Calculated properties

Ge on Ga's site with added H near the interface of amorphous SiO2 on amorphous InGaZnO4, 2.5 Å into the amorphous InGaZnO4 from interface 1 by r2SCAN (remark: one site in one model; not checked against measurements) -> energy change on passivation, atoms exchanged with H₂ molecules, Fermi level at midgap of amorphous InGaZnO₄ (negative if exothermic) -1.23 eV